Simulation summary

[r2SCAN meta-GGA] Ca2LaS3 (Immm): electrons per atom (filled shells, La 5d) = 2.2, electrons per atom (filled shells, La 4f) = 0.2, band centre from the Fermi level (filled shells, La 4f) = -3.61 eV, electrons per atom (filled shells, S 3p) = 5.1, band centre from the Fermi level (filled shells, S 3p) = -4.57 eV
[r2SCAN meta-GGA] Mg5Rh6Sb (Immm, #71): electrons per atom (filled shells, Rh 4d) = 8.8, band centre from the Fermi level (filled shells, Rh 4d) = -2.08 eV, electrons per atom (filled shells, Sb 5s) = 1.5, band centre from the Fermi level (filled shells, Sb 5s) = -10.69 eV, electrons per atom (filled shells, Sb 5p) = 3.4, band centre from the Fermi level (filled shells, Sb 5p) = -4.74 eV
[r2SCAN meta-GGA] As4HfNi3PdZr2 (Pm, #6): electrons per atom (filled shells, Pd 4d) = 9.2, band centre from the Fermi level (filled shells, Pd 4d) = -3.81 eV, electrons per atom (filled shells, As 4s) = 1.5, band centre from the Fermi level (filled shells, As 4s) = -12.26 eV, electrons per atom (filled shells, As 4p) = 3.8, band centre from the Fermi level (filled shells, As 4p) = -4.39 eV
[r2SCAN+rVV10] Pb5S2Br6 (C2/m): electrons per atom (filled shells, Pb 6s) = 1.9, band centre from the valence band top (filled shells, Pb 6s) = -6.78 eV, electrons per atom (filled shells, Pb 6p) = 1.5, electrons per atom (filled shells, S 3p) = 4.6, band centre from the valence band top (filled shells, S 3p) = -1.81 eV, electrons per atom (filled shells, Br 4p) = 5.4
[r2SCAN+rVV10] H2I6Pt (C2/c, #15): electrons per atom (filled shells, Pt 5d) = 8.6, band centre from the valence band top (filled shells, Pt 5d) = -3.84 eV, electrons per atom (filled shells, H 1s) = 0.7, band centre from the valence band top (filled shells, H 1s) = -4.73 eV, electrons per atom (filled shells, I 5p) = 5.1, band centre from the valence band top (filled shells, I 5p) = -2.02 eV
[r2SCAN meta-GGA] Ru5Ti6W (Immm, #71): electrons per atom (filled shells, Ti 3d) = 2.8, band centre from the Fermi level (filled shells, Ti 3d) = -2.14 eV, electrons per atom (filled shells, W 5d) = 5.2, band centre from the Fermi level (filled shells, W 5d) = -1.73 eV, electrons per atom (filled shells, Ru 4d) = 7.4, band centre from the Fermi level (filled shells, Ru 4d) = -2.60 eV
[r2SCAN meta-GGA] TeTi2 (I4/mmm, #139): electrons per atom (filled shells, Ti 3d) = 3.1, band centre from the Fermi level (filled shells, Ti 3d) = -1.64 eV, electrons per atom (filled shells, Te 5s) = 1.7, band centre from the Fermi level (filled shells, Te 5s) = -13.22 eV, electrons per atom (filled shells, Te 5p) = 4.3, band centre from the Fermi level (filled shells, Te 5p) = -5.18 eV
[r2SCAN meta-GGA] Al4Cu9La (I4/mcm, #140): electrons per atom (filled shells, La 5d) = 2.3, band centre from the Fermi level (filled shells, La 5d) = -2.25 eV, electrons per atom (filled shells, La 4f) = 0.2, band centre from the Fermi level (filled shells, La 4f) = -1.80 eV, electrons per atom (filled shells, Cu 3d) = 9.7, band centre from the Fermi level (filled shells, Cu 3d) = -3.27 eV
[r2SCAN meta-GGA] CuRh3Sb4Sr2 (P-4m2, #115): electrons per atom (filled shells, Sb 5p) = 3.7, band centre from the Fermi level (filled shells, Sb 5p) = -3.49 eV
[r2SCAN meta-GGA] Ga3GeIr2Sc2 (Cm, #8): electrons per atom (filled shells, Sc 3d) = 1.8, band centre from the Fermi level (filled shells, Sc 3d) = -2.23 eV, electrons per atom (filled shells, Ir 5d) = 8.1, band centre from the Fermi level (filled shells, Ir 5d) = -2.92 eV, electrons per atom (filled shells, Ga 4s) = 1.1, band centre from the Fermi level (filled shells, Ga 4s) = -7.04 eV
[r2SCAN meta-GGA] AgLa2Pd3 (Pnma, #62): electrons per atom (filled shells, Ag 4d) = 9.8, band centre from the Fermi level (filled shells, Ag 4d) = -4.82 eV
[r2SCAN meta-GGA] B3EuH12 (Fm-3c, #226): electrons per atom (filled shells, Eu 5d) = 1.6, band centre from the valence band top (filled shells, Eu 5d) = -2.66 eV, electrons per atom (filled shells, Eu 4f) = 6.2, band centre from the valence band top (filled shells, Eu 4f) = -1.01 eV, electrons per atom (filled shells, B 2p) = 2.6, band centre from the valence band top (filled shells, B 2p) = -1.49 eV